Simulation summary

r2SCAN predicts that NiPd₆Cu in C2/m has a DOS at the Fermi level of 1.03 per eV per atom. r2SCAN predicts that SrCu3 in Pmmn has an abs. cross section per particle volume (small sphere in water, 400–700 nm) of 30 μm²/μm³ and an abs. cross section per particle volume (small sphere in water, 700–1350 nm) of 3.7 μm²/μm³. r²SCAN+U predicts that Cs₂NiPd₃F₁₂ in C2/m has an average Bader volume of Cs of 39.2 Å3, an average Bader volume of Ni of 8.7 Å3, an average Bader volume of Pd of 13.1 Å3 and an average Bader volume of F of 14.6 Å3. r²SCAN shifted to the HSE06 gap gives ZnZrO₃ in R3̄c a direct absorption edge (α = 1 μm⁻¹) of 5.42 eV, a calculated optical absorption onset relative to Eg of 0.06 eV, a direct absorption edge (α = 10 μm⁻¹) of 6.04 eV, a linear absorption coefficient (direct transitions, 589 nm) of 0.00 per μm and a theoretical maximum power conversion efficiency of a 0.5 μm thick solar cell from direct absorption of 0.0 %. r2SCAN gives Ni₂TaAl in P6₃/mmc an orbital-resolved DOS at EF for Ni 3d (eV⁻¹ per Ni atom) of 0.47, an orbital-resolved DOS at EF for Ta 5d (eV⁻¹ per Ta atom) of 0.65 and an orbital-resolved DOS at EF for Al 3p (eV⁻¹ per Al atom) of 0.25. HSE06 predicts that A-type Pm₂O₃ (remark: 4f levels left out) has a calculated min. direct gap of 5.79 eV. r²SCAN+U gives Cu₂MgMn₃O₈ in P4₃32 an electron effective mass m* of 2.10 m0. r2SCAN gives MnNiRuZn in P4mm a site-resolved magnetic moment (Mn) of 3.34 Bohr magnetons, a site-resolved magnetic moment (Ni) of 0.65 Bohr magnetons and a site-resolved magnetic moment (Ru) of -0.46 Bohr magnetons.